Calculated properties

- bare AlN(10-10), W atom (bonded to 6 C) of intact adsorbed W(CO)6, coverage 1.08 per nm²: r2SCAN+rVV10 (remark: at best metastable, as a reacted form is lower; a bond of the surface opens) shortest W–C bond length 1.95 Å, maximum bond distance r_max(W–C) 2.22 Å, z − z(top heavy atom of the adsorbate-free surface) 3.0 Å